Relaxed structures from a DFT study of an O vacancy near the interface of HfO2 on GaN(0001)

They can include metastable forms and reference structures, such as a clean host or a free molecule. Learned potentials proposed many of the starting structures, and made any amorphous part.

A periodic cell (Ga75H4Hf36N75O72, charge +1, net moment 1 μB), relaxed in HSE06:
262
Lattice="11.4785 0 0 -0.4415 11.47 0 0.3635 -0.1144 23.3649" pbc="T T T"
N 6.719 0.421 0.078
N 8.974 2.607 0.097
N 5.781 3.382 0.083
N 2.563 3.992 0.113
N 10.997 4.734 0.143
N 4.877 6.399 0.12
N 10.253 7.877 0.074
N 0.988 10.256 0.104
N 0.566 1.591 0.175
N 1.831 7.03 0.17
N 6.992 8.629 0.187
N 4.147 9.34 0.164
N 8.014 5.637 0.259
N 9.33 10.928 0.311
N 3.676 0.979 0.393
Ga 4.383 4.573 0.721
Ga 0.542 8.436 0.718
Ga 8.815 9.078 0.709
Ga 8.484 0.85 0.785
Ga 10.745 2.922 0.837
Ga 7.552 3.787 0.78
Ga 1.259 5.261 0.837
Ga 9.839 6.112 0.818
Ga 5.828 10.077 0.825
Ga 2.794 10.599 0.774
Ga 5.401 1.633 0.881
Ga 2.244 2.198 0.903
Ga 6.633 6.857 0.946
Ga 3.562 7.623 0.915
Ga -0.345 11.394 0.993
N 8.468 0.766 2.748
N 4.443 4.581 2.719
N 0.508 8.399 2.709
N 8.878 9.14 2.709
N 5.382 1.546 2.809
N 2.266 2.264 2.832
N 10.681 3.011 2.796
N 7.577 3.819 2.751
N 1.357 5.323 2.78
N 9.778 6.106 2.771
N 6.663 6.859 2.844
N 3.576 7.63 2.828
N 5.818 9.977 2.778
N 2.726 10.667 2.759
N -0.377 11.421 2.882
Ga 6.711 0.274 3.425
Ga 3.61 0.983 3.407
Ga 8.901 2.539 3.41
Ga 5.798 3.342 3.397
Ga 2.699 4.063 3.413
Ga 11.08 4.809 3.424
Ga 8.021 5.592 3.428
Ga 4.887 6.338 3.434
Ga 1.793 7.114 3.41
Ga 10.217 7.9 3.383
Ga 7.127 8.671 3.405
Ga 4.056 9.427 3.416
Ga 0.978 10.145 3.431
Ga 9.305 10.915 3.411
Ga 0.504 1.753 3.472
N 6.701 0.242 5.367
N 3.6 0.995 5.358
N 0.495 1.766 5.407
N 8.898 2.533 5.373
N 5.804 3.317 5.351
N 2.704 4.07 5.368
N 11.087 4.824 5.383
N 8.011 5.599 5.378
N 4.908 6.36 5.376
N 1.809 7.118 5.368
N 10.212 7.892 5.352
N 7.129 8.654 5.361
N 4.045 9.412 5.367
N 0.951 10.164 5.381
N 9.322 10.931 5.364
Ga 11.532 -0.029 6
Ga 8.461 0.744 6.012
Ga 5.371 1.517 5.967
Ga 2.275 2.273 5.986
Ga 10.655 3.047 6.037
Ga 7.573 3.811 5.997
Ga 4.474 4.578 5.995
Ga 1.374 5.337 6.012
Ga 9.776 6.113 6.014
Ga 6.677 6.877 6.006
Ga 3.579 7.634 6.002
Ga 0.489 8.387 6.02
Ga 8.888 9.155 6.021
Ga 5.808 9.926 6.001
Ga 2.719 10.681 5.999
N 5.38 1.503 7.909
N 2.274 2.276 7.931
N 7.581 3.807 7.949
N 4.484 4.579 7.937
N 5.8 9.917 7.949
N 2.712 10.682 7.946
N 11.532 -0.011 7.953
N 8.464 0.732 7.967
N 10.664 3.052 8.011
N 1.375 5.34 7.979
N 9.77 6.111 7.977
N 6.672 6.881 7.968
N 3.574 7.633 7.964
N 0.48 8.389 7.978
N 8.887 9.162 7.98
Ga 3.614 1.007 8.534
Ga 5.802 3.283 8.534
Ga 2.724 4.055 8.546
Ga 6.687 0.223 8.577
Ga 0.527 1.756 8.595
Ga 8.884 2.513 8.585
Ga 11.088 4.854 8.636
Ga 7.997 5.602 8.585
Ga 4.901 6.362 8.593
Ga 1.813 7.128 8.606
Ga 10.19 7.889 8.647
Ga 7.121 8.667 8.632
Ga 4.04 9.416 8.592
Ga 0.935 10.188 8.565
Ga 9.349 10.935 8.636
N 6.695 0.209 10.523
N 3.634 1.015 10.459
N 5.806 3.267 10.462
N 2.757 4.046 10.486
N 7.972 5.596 10.537
N 4.024 9.423 10.55
N 0.929 10.202 10.503
N 0.558 1.77 10.575
N 8.881 2.495 10.563
N 11.095 4.864 10.649
N 4.872 6.364 10.562
N 1.789 7.125 10.593
N 10.182 7.889 10.608
N 7.108 8.681 10.588
N 9.372 10.943 10.603
Ga 5.39 1.499 11.142
Ga 2.363 2.275 11.121
Ga 10.666 3.036 11.068
Ga 7.536 3.797 11.061
Ga 4.518 4.539 11.12
Ga 1.456 5.287 11.126
Ga 6.66 6.898 11.143
Ga 0.462 8.456 11.127
Ga 2.7 10.725 11.077
Ga 8.436 0.677 11.158
Ga 3.557 7.663 11.185
Ga 11.573 -0.017 11.253
Ga 9.695 6.129 11.297
Ga 8.871 9.168 11.338
Ga 5.767 9.948 11.254
O 5.366 1.297 12.945
O 10.588 2.802 12.924
O 7.487 3.703 12.938
O 2.033 5.272 12.949
H 8.842 9.264 12.894
O 2.5 11.03 12.865
O 2.498 2.4 13.023
O 4.78 4.265 12.961
O 6.392 6.885 12.993
O 0.633 8.63 13.009
O 0.334 0.078 13.131
O 8.304 0.624 13.088
O 9.268 6.244 13.077
O 3.384 7.863 13.076
O 5.647 9.937 13.12
Hf 8.802 2.49 13.885
Hf 1.522 7.043 13.892
Hf 0.681 1.93 13.974
Hf 3.927 0.836 14.14
Hf 6.405 5.12 14.119
Hf 5.139 8.058 14.16
Hf 3.308 4.332 14.33
Hf 1.239 10.21 14.344
Hf 6.899 11.08 14.6
O 11.433 6.012 14.721
O 4.69 6.071 14.672
Hf 9.416 6.183 15.011
O 6.824 9.011 14.964
O 8.965 4.101 15.054
O 1.869 0.816 15.159
O 1.456 3.412 15.191
O 3.096 10.481 15.175
O 10.46 1.834 15.364
O 3.975 2.528 15.43
O 2.397 5.885 15.44
O 5.599 0.404 15.517
O 7.764 1.736 15.519
O 1.492 8.28 15.493
O 7.423 6.303 15.589
O 5.96 4.142 15.845
O -0.136 10.146 15.819
O 8.55 10.723 15.862
O 4.315 8.434 16.096
O 9.681 7.938 16.236
Hf 0.687 4.944 16.347
Hf 10.709 0.171 16.66
Hf 6.023 2.234 16.692
Hf 7.826 8.844 16.651
Hf 4.243 10.443 16.843
Hf 9.353 3.127 16.895
O 9.971 5.253 16.854
Hf 2.98 7.206 16.907
Hf 2.525 2.166 16.999
O 6.265 10.166 17.142
Hf -0.026 8.564 17.192
O 2.39 4.257 17.376
Hf 6.613 5.463 17.461
O 4.494 5.941 17.513
O 0.742 6.574 17.542
O 0.831 1.217 17.556
O 7.529 3.448 17.581
O 3.533 0.49 17.688
O 11.351 3.635 17.674
O 6.897 7.49 17.906
O 2.001 8.845 17.933
O 9.82 1.427 18.043
O 4.434 2.829 18.076
O 10.635 10.201 18.2
O 6.046 0.872 18.308
O 8.205 9.553 18.675
O 8.389 5.767 18.847
O 4.41 9.784 18.819
Hf 3.715 4.606 18.865
Hf 10.364 5.564 18.859
O 10.388 7.609 19.116
Hf 11.538 2.243 19.196
O 5.818 4.802 19.236
Hf 6.367 10.544 19.173
O 2.284 2.554 19.333
Hf 4.281 1.15 19.596
O 10.038 3.663 19.666
Hf 7.931 7.593 19.698
Hf 2.826 8.978 19.739
Hf 9.651 10.47 19.948
O 1.826 5.048 20.322
O 2.347 10.773 20.336
O 8.332 0.139 20.408
O 11.33 0.615 20.419
O 6.444 8.898 20.441
O 5.687 0.034 20.716
O 5.538 2.478 20.674
O 1.415 7.74 20.802
O 4.028 7.778 20.979
O 9.072 8.743 21.006
Hf 6.186 4.389 21.131
O 4.053 4.69 21.069
O 10.209 5.844 21.062
O 11.266 9.825 21.125
O 0.299 2.99 21.244
O 6.92 6.447 21.182
O 7.944 3.347 21.282
Hf 10.872 7.821 21.275
O 2.962 1.455 21.418
Hf 2.247 3.313 21.437
Hf 7.067 1.308 21.478
Hf 2.731 6.396 21.534
Hf 1.43 -0.043 21.645
Hf 9.996 3.887 21.687
Hf 5.799 7.998 22.064
H 8.257 5.764 22.637
H 3.988 0.961 22.741
H 9.78 10.84 22.666

A periodic cell (Ga75H4Hf36N75O72), relaxed in HSE06:
262
Lattice="11.4785 0 0 -0.4415 11.47 0 0.3635 -0.1144 23.3649" pbc="T T T"
N 6.724 0.422 0.085
N 8.976 2.607 0.099
N 5.787 3.37 0.088
N 2.577 3.97 0.121
N 11.003 4.731 0.143
N 4.905 6.391 0.135
N 1.839 7.031 0.128
N 10.252 7.877 0.089
N 0.996 10.255 0.107
N 0.574 1.593 0.192
N 7.001 8.635 0.209
N 4.167 9.346 0.208
N 8.02 5.635 0.269
N 9.335 10.928 0.326
N 3.679 0.973 0.397
Ga 4.388 4.572 0.715
Ga 0.56 8.427 0.699
Ga 8.819 9.08 0.722
Ga 8.49 0.85 0.783
Ga 10.753 2.921 0.833
Ga 7.555 3.786 0.778
Ga 1.28 5.271 0.801
Ga 9.847 6.109 0.818
Ga 5.84 10.078 0.842
Ga 2.801 10.593 0.773
Ga 5.403 1.626 0.886
Ga 2.252 2.194 0.911
Ga 3.556 7.608 0.886
Ga 6.64 6.86 0.952
Ga -0.334 11.39 0.99
N 4.45 4.576 2.721
N 0.516 8.394 2.705
N 8.886 9.138 2.723
N 8.474 0.765 2.752
N 5.387 1.542 2.816
N 2.273 2.258 2.843
N 10.686 3.009 2.798
N 7.582 3.817 2.755
N 1.366 5.321 2.764
N 9.784 6.103 2.775
N 3.582 7.622 2.817
N 5.829 9.977 2.797
N 2.731 10.665 2.765
N 6.673 6.857 2.854
N -0.37 11.417 2.886
Ga 6.719 0.273 3.431
Ga 3.615 0.978 3.411
Ga 8.908 2.538 3.409
Ga 5.803 3.339 3.396
Ga 2.704 4.062 3.404
Ga 11.092 4.807 3.414
Ga 8.028 5.589 3.428
Ga 4.892 6.336 3.426
Ga 1.802 7.109 3.398
Ga 10.228 7.896 3.38
Ga 7.135 8.668 3.412
Ga 4.061 9.418 3.405
Ga 0.984 10.139 3.427
Ga 9.313 10.914 3.412
Ga 0.509 1.749 3.469
N 6.707 0.241 5.374
N 3.606 0.991 5.363
N 0.5 1.763 5.408
N 8.903 2.53 5.375
N 5.809 3.314 5.353
N 2.709 4.067 5.365
N 11.095 4.821 5.378
N 8.017 5.595 5.381
N 4.913 6.356 5.375
N 1.815 7.114 5.364
N 10.218 7.888 5.353
N 7.135 8.651 5.369
N 4.05 9.407 5.364
N 0.956 10.16 5.382
N 9.328 10.928 5.367
Ga 8.467 0.741 6.014
Ga 5.376 1.515 5.969
Ga 2.279 2.271 5.982
Ga 10.662 3.045 6.033
Ga 7.578 3.808 5.996
Ga 4.478 4.576 5.991
Ga 1.38 5.335 6.008
Ga 9.783 6.109 6.011
Ga 6.682 6.872 6.005
Ga 3.584 7.63 5.998
Ga 0.495 8.383 6.017
Ga 8.895 9.152 6.022
Ga 5.812 9.922 6
Ga 2.725 10.675 5.997
Ga 11.097 11.437 5.998
N 5.384 1.499 7.911
N 2.278 2.274 7.929
N 7.585 3.803 7.949
N 4.487 4.575 7.935
N 2.716 10.678 7.945
N 11.536 -0.015 7.952
N 8.468 0.728 7.968
N 10.669 3.05 8.008
N 1.379 5.336 7.977
N 9.775 6.106 7.976
N 6.676 6.877 7.968
N 3.578 7.629 7.961
N 0.485 8.385 7.976
N 8.892 9.158 7.981
N 5.803 9.914 7.95
Ga 3.617 1.004 8.532
Ga 5.806 3.28 8.533
Ga 2.726 4.052 8.546
Ga 6.691 0.219 8.58
Ga 0.531 1.753 8.593
Ga 8.889 2.509 8.584
Ga 11.093 4.85 8.638
Ga 8.002 5.599 8.585
Ga 4.904 6.359 8.593
Ga 1.818 7.124 8.606
Ga 10.196 7.885 8.647
Ga 7.125 8.664 8.632
Ga 4.043 9.412 8.593
Ga 0.939 10.184 8.565
Ga 9.353 10.931 8.638
N 6.696 0.205 10.525
N 3.635 1.012 10.456
N 5.809 3.263 10.46
N 2.757 4.042 10.485
N 7.975 5.592 10.537
N 4.026 9.419 10.549
N 0.931 10.197 10.501
N 0.56 1.766 10.568
N 8.885 2.489 10.558
N 4.874 6.36 10.56
N 1.794 7.121 10.59
N 10.186 7.884 10.606
N 7.111 8.679 10.586
N 9.374 10.94 10.603
N 11.099 4.86 10.65
Ga 5.39 1.496 11.145
Ga 2.363 2.271 11.123
Ga 10.668 3.031 11.07
Ga 7.541 3.791 11.058
Ga 4.52 4.534 11.12
Ga 1.461 5.285 11.134
Ga 6.662 6.896 11.144
Ga 0.466 8.45 11.129
Ga 2.702 10.722 11.078
Ga 8.437 0.673 11.163
Ga 3.559 7.66 11.191
Ga 11.576 -0.019 11.254
Ga 9.698 6.125 11.302
Ga 8.875 9.163 11.337
Ga 5.768 9.944 11.262
O 5.354 1.29 12.945
O 10.589 2.793 12.92
O 7.497 3.691 12.93
H 8.849 9.256 12.892
O 2.493 11.03 12.861
O 2.489 2.397 13.019
O 4.782 4.246 12.951
O 2.041 5.275 12.953
O 6.395 6.891 12.987
O 0.634 8.622 13.006
O 0.329 0.081 13.127
O 8.299 0.617 13.088
O 9.266 6.242 13.078
O 3.384 7.866 13.077
O 5.642 9.93 13.123
Hf 8.806 2.478 13.896
Hf 1.527 7.042 13.911
Hf 0.683 1.933 13.985
Hf 3.915 0.833 14.148
Hf 6.414 5.11 14.101
Hf 5.136 8.051 14.173
Hf 3.321 4.343 14.339
Hf 1.231 10.206 14.343
O 4.687 6.056 14.636
Hf 6.888 11.087 14.617
O 11.433 6 14.714
Hf 9.417 6.185 15.018
O 6.819 9.012 14.971
O 1.873 0.808 15.147
O 8.972 4.095 15.053
O 1.464 3.414 15.2
O 3.091 10.465 15.161
O 10.456 1.832 15.361
O 3.967 2.536 15.432
O 5.578 0.406 15.521
O 7.754 1.722 15.514
O 2.399 5.891 15.456
O 1.465 8.282 15.495
O 7.419 6.292 15.568
O 5.98 4.122 15.806
O -0.145 10.156 15.813
O 8.548 10.732 15.858
O 4.311 8.416 16.105
O 9.677 7.943 16.225
Hf 0.684 4.948 16.354
Hf 10.711 0.176 16.672
Hf 5.999 2.237 16.699
Hf 7.835 8.864 16.654
Hf 4.225 10.426 16.839
Hf 9.349 3.13 16.901
O 9.955 5.254 16.862
Hf 2.528 2.192 17.021
Hf 2.984 7.191 16.97
O 6.256 10.187 17.13
Hf -0.012 8.579 17.193
O 2.377 4.285 17.403
Hf 6.62 5.461 17.439
O 4.551 5.898 17.406
O 0.832 1.215 17.541
O 0.692 6.582 17.548
O 7.519 3.453 17.578
O 11.345 3.615 17.644
O 3.545 0.503 17.675
O 6.91 7.495 17.885
O 2.004 8.87 17.904
O 9.81 1.431 18.043
O 4.429 2.844 18.069
O 10.623 10.203 18.201
O 6.064 0.899 18.323
O 8.189 9.577 18.671
O 4.418 9.801 18.813
Hf 3.723 4.721 18.857
Hf 10.361 5.59 18.866
O 8.385 5.767 18.856
O 10.337 7.627 19.128
Hf 11.55 2.249 19.194
O 5.817 4.844 19.238
Hf 6.358 10.564 19.171
O 2.258 2.526 19.323
Hf 4.279 1.188 19.584
O 10.06 3.678 19.662
Hf 7.92 7.599 19.691
Hf 2.865 8.933 19.724
Hf 9.63 10.485 19.954
O 2.299 10.736 20.316
O 8.326 0.159 20.42
O 11.343 0.603 20.376
O 1.691 4.996 20.366
O 6.428 8.904 20.43
O 5.679 0.06 20.718
O 5.536 2.507 20.673
O 1.333 7.802 20.784
O 4.011 4.717 21.041
O 9.03 8.756 21.01
Hf 6.174 4.415 21.127
O 10.19 5.851 21.075
O 3.997 7.896 21.121
O 6.914 6.46 21.181
O 11.189 9.854 21.196
O 0.282 2.937 21.269
O 7.938 3.376 21.283
Hf 10.829 7.837 21.289
O 2.98 1.449 21.404
Hf 2.233 3.305 21.445
Hf 2.658 6.41 21.387
Hf 7.055 1.329 21.485
Hf 1.435 -0.061 21.62
Hf 10.002 3.89 21.683
Hf 5.792 8.01 22.067
H 8.263 5.758 22.647
H 3.986 0.96 22.745
H 9.8 10.819 22.682

A periodic cell (Ga75H4Hf36N75O72, charge +1, net moment 1 μB), relaxed in HSE06:
262
Lattice="11.4785 0 0 -0.4415 11.47 0 0.3635 -0.1144 23.3649" pbc="T T T"
N 10.28 7.854 0.032
N 6.739 0.44 0.133
N 8.921 2.59 0.095
N 5.752 3.42 0.106
N 4.839 6.428 0.101
N 7.015 8.633 0.149
N 4.149 9.353 0.129
N 0.99 10.271 0.13
N 0.597 1.625 0.17
N 2.577 4.044 0.156
N 10.953 4.713 0.204
N 3.655 1.012 0.32
N 8.002 5.635 0.251
N 1.843 7.086 0.258
N 9.341 10.944 0.296
Ga 0.523 8.463 0.741
Ga 8.853 9.075 0.672
Ga 8.492 0.839 0.846
Ga 7.517 3.804 0.809
Ga 4.371 4.606 0.77
Ga 9.823 6.126 0.829
Ga 5.842 10.091 0.815
Ga 2.797 10.624 0.759
Ga 5.382 1.656 0.869
Ga 2.257 2.238 0.922
Ga 10.722 2.912 0.857
Ga 1.227 5.29 0.857
Ga 6.642 6.866 0.94
Ga 3.566 7.667 0.965
Ga -0.336 11.421 0.984
N 4.435 4.612 2.744
N 0.492 8.422 2.722
N 8.875 9.156 2.683
N 2.73 10.694 2.741
N 8.462 0.778 2.78
N 5.366 1.565 2.796
N 2.262 2.284 2.84
N 10.661 3.015 2.805
N 7.563 3.835 2.763
N 1.338 5.344 2.796
N 9.759 6.129 2.777
N 6.653 6.88 2.832
N 5.813 9.991 2.763
N 3.575 7.66 2.859
N -0.385 11.442 2.873
Ga 6.694 0.29 3.427
Ga 3.605 1.004 3.416
Ga 8.884 2.555 3.43
Ga 5.784 3.356 3.406
Ga 2.684 4.089 3.421
Ga 11.059 4.825 3.423
Ga 8.007 5.612 3.435
Ga 1.779 7.136 3.415
Ga 10.203 7.92 3.389
Ga 7.127 8.692 3.397
Ga 4.055 9.458 3.427
Ga 0.975 10.169 3.421
Ga 9.303 10.921 3.415
Ga 0.494 1.768 3.475
Ga 4.887 6.366 3.454
N 6.682 0.264 5.372
N 3.592 1.015 5.362
N 0.479 1.781 5.406
N 8.873 2.553 5.38
N 5.791 3.333 5.355
N 2.69 4.087 5.37
N 11.066 4.842 5.38
N 7.992 5.621 5.38
N 4.903 6.384 5.389
N 1.799 7.139 5.37
N 10.194 7.915 5.353
N 7.117 8.677 5.356
N 4.039 9.437 5.372
N 0.943 10.184 5.37
N 9.305 10.945 5.366
Ga 11.516 -0.019 5.988
Ga 8.445 0.764 6.012
Ga 5.359 1.542 5.983
Ga 2.258 2.289 5.977
Ga 10.631 3.063 6.024
Ga 7.555 3.837 6.003
Ga 4.462 4.598 5.983
Ga 1.355 5.356 5.999
Ga 9.757 6.136 6.008
Ga 6.672 6.905 6.015
Ga 3.568 7.657 5.998
Ga 0.473 8.407 6.008
Ga 8.87 9.174 6.03
Ga 5.801 9.947 6.007
Ga 2.707 10.702 5.993
N 11.504 -0.013 7.938
N 5.362 1.542 7.937
N 2.247 2.284 7.921
N 4.469 4.603 7.92
N 2.698 10.701 7.937
N 8.442 0.763 7.972
N 10.622 3.064 7.99
N 7.559 3.844 7.957
N 1.354 5.353 7.965
N 9.748 6.139 7.969
N 6.667 6.913 7.982
N 3.564 7.657 7.962
N 0.462 8.405 7.966
N 8.858 9.182 7.995
N 5.79 9.948 7.964
Ga 3.59 1.02 8.523
Ga 0.48 1.763 8.543
Ga 5.788 3.336 8.544
Ga 2.712 4.069 8.503
Ga 0.922 10.199 8.541
Ga 6.675 0.256 8.581
Ga 8.846 2.546 8.594
Ga 11.054 4.862 8.592
Ga 7.988 5.63 8.6
Ga 4.896 6.38 8.569
Ga 1.798 7.144 8.577
Ga 10.173 7.912 8.639
Ga 4.027 9.442 8.578
Ga 9.317 10.957 8.631
Ga 7.098 8.694 8.661
N 2.745 4.039 10.437
N 6.677 0.269 10.543
N 3.599 1.022 10.463
N 0.478 1.752 10.505
N 5.791 3.359 10.489
N 4.886 6.373 10.53
N 4.018 9.455 10.545
N 0.926 10.202 10.478
N 8.821 2.543 10.59
N 11.047 4.854 10.585
N 7.98 5.634 10.564
N 1.789 7.125 10.567
N 10.168 7.917 10.605
N 9.323 10.968 10.602
N 7.064 8.719 10.657
Ga 2.264 2.271 11.008
Ga 10.63 3.039 11.033
Ga 1.397 5.269 11.002
Ga 5.359 1.581 11.072
Ga 7.514 3.865 11.137
Ga 4.467 4.592 11.127
Ga 3.577 7.665 11.105
Ga 0.46 8.456 11.108
Ga 2.671 10.727 11.074
Ga 11.545 -0.041 11.19
Ga 8.422 0.731 11.195
Ga 6.65 6.9 11.156
Ga 5.731 10.031 11.246
Ga 9.719 6.149 11.287
Ga 8.862 9.194 11.346
O 1.818 5.117 12.806
O 5.385 1.641 12.878
O 2.149 2.346 12.879
O 10.51 2.722 12.892
H 8.85 9.302 12.904
O 2.635 10.896 12.922
O 6.428 6.818 13.027
O 3.58 7.722 12.981
O 0.726 8.563 12.964
O 7.489 3.873 13.089
O 4.586 4.467 13.053
O 9.455 6.193 13.097
O -0.084 11.375 13.051
O 8.348 0.733 13.156
O 5.481 10.278 13.219
Hf 1.672 6.944 13.709
Hf 8.803 2.638 13.934
Hf 4.427 0.446 14.025
Hf 0.47 1.711 13.958
Hf 5.312 8.236 14.031
Hf 2.926 3.842 14.062
Hf 6.164 5.14 14.256
Hf 1.312 10.078 14.39
Hf 7.179 11.153 14.749
O 0.118 6.19 14.806
O 7.041 9.085 14.856
Hf 9.528 6.099 15.014
O 3.715 2.121 15.115
O 1.171 3.291 15.084
O 4.986 6.494 15.125
O 2.601 5.589 15.168
O 2.012 8.22 15.201
O 9.488 4.019 15.282
O 1.291 0.527 15.402
O 10.379 1.562 15.362
O 2.973 10.725 15.43
O 5.801 0.357 15.622
O 7.847 1.761 15.591
O 7.569 5.89 15.642
O 4.566 8.71 15.828
O -0.049 9.646 15.827
O 5.733 4.017 15.974
O 8.7 10.699 16.008
O 9.509 7.913 16.156
Hf 0.84 4.929 16.333
Hf 3.375 7.126 16.432
Hf 7.802 8.85 16.704
Hf 10.667 11.384 16.652
Hf 2.594 1.811 16.828
Hf 6.149 2.17 16.873
Hf 9.402 2.648 16.918
O 10.567 5.941 16.985
Hf 4.234 10.303 17.006
O 2.457 3.861 17.144
Hf 11.327 7.998 17.147
O 1.491 6.617 17.324
O 6.297 10.137 17.272
Hf 6.579 5.399 17.472
O 7.643 3.383 17.553
O 11.077 3.683 17.637
O 4.368 5.911 17.737
O 0.935 1.217 17.755
O 2.931 8.741 17.798
O 3.52 0.333 17.888
O 6.827 7.433 17.881
O 9.954 1.103 18.072
O 4.354 2.538 18.09
O 10.853 9.911 18.193
O 6.298 0.953 18.489
Hf 3.683 4.293 18.747
O 8.317 5.725 18.731
O 8.306 9.463 18.68
Hf 10.197 5.345 18.906
O 10.874 7.316 19.084
O 4.559 10.186 19.099
O 5.806 4.504 19.176
Hf 11.545 2.276 19.289
Hf 6.593 10.604 19.269
O 1.869 3.352 19.497
O 9.925 3.491 19.738
Hf 4.431 0.821 19.773
Hf 7.837 7.524 19.75
Hf 3.052 8.954 19.752
Hf 9.844 10.371 19.878
O 11.501 0.521 20.349
O 8.528 0.105 20.493
O 6.532 8.897 20.478
O 2.562 10.678 20.563
O 5.521 2.351 20.828
O 4.176 7.684 20.813
O 1.636 7.841 20.753
O 9.261 8.529 20.803
O 5.933 -0.032 20.92
O 3.816 4.696 20.88
O 9.987 5.801 21.006
O 2.828 1.55 21.116
Hf 6.069 4.273 21.135
O 6.819 6.381 21.133
O 11.342 9.725 21.145
Hf 11.061 7.642 21.203
O 7.878 3.394 21.308
O 1.275 5.34 21.256
O 11.59 2.846 21.36
Hf 1.495 -0.088 21.648
Hf 7.236 1.309 21.573
Hf 2.014 3.416 21.565
Hf 2.788 6.428 21.691
Hf 9.916 3.87 21.769
Hf 5.79 8.001 22.099
H 8.242 5.744 22.625
H 9.752 10.914 22.65
H 3.999 1.028 22.674
